compound; case; method; remark; density of states within about 0.2 eV of the Fermi energy [states/eV per atom]
ZrTiTe4; free-standing 2D crystal, biaxial strain ε∥ = -1.5%; LDA; doubtful; 0.399